Simulation summary

## Ca1 Ge2 Ru2(103) in #139, terminated by Ru over Ge
r2SCAN meta-GGA results
specific surface energy: 1.44 J/m2